Simulation summary

DLPNO-CCSD(T)/CBS//B3LYP-D4 plus ωB97M-V/SMD solvation gives Si–O bond cleavage in Si(OH)3-OH via acid hydrolysis with H3O⁺ in water (3 additional explicit H₂O, etchant at 1 mol L⁻¹, associative reaction path) (remark: this method missed its lab check; probably too high, as the hydronium must stay beside the bond) a Gibbs energy of the reactant complex relative to the separated reactants (25 °C) of 33.2 kJ/mol, a Gibbs energy of the first transition state relative to the separated reactants (Si-O forms and H transfer, 25 °C) of 72.2 kJ/mol, a Gibbs energy of the intermediate relative to the separated reactants (adduct, 25 °C) of 64.7 kJ/mol, a Gibbs energy of the second transition state relative to the separated reactants (Si-O breaks and H transfer, 25 °C) of 71.3 kJ/mol and a Gibbs energy of the product complex relative to the separated reactants (25 °C) of 31.7 kJ/mol.

PBE0-D3(BJ)/SMD//B3LYP-D4 predicts that the reaction of SiF3-N(SiH3)2 (SiN cluster model) with liquid water to break the Si-N bond (associative pathway in pure water, 3 extra explicit H2O) (remark: this method missed its lab check) has a Gibbs energy of the reactant complex relative to the separated reactants (25 °C) of 29.7 kJ/mol, a Gibbs energy of the first intermediate relative to the separated reactants (adduct, 25 °C) of 4.7 kJ/mol, a Gibbs energy of the second transition state relative to the separated reactants (H transfer, 25 °C) of 27.9 kJ/mol, a Gibbs energy of the second intermediate relative to the separated reactants (adduct, 25 °C) of 3.6 kJ/mol, a Gibbs energy of the third transition state relative to the separated reactants (Si-N breaks, 25 °C) of 14.4 kJ/mol and a Gibbs energy of the product complex relative to the separated reactants (25 °C) of -20.1 kJ/mol.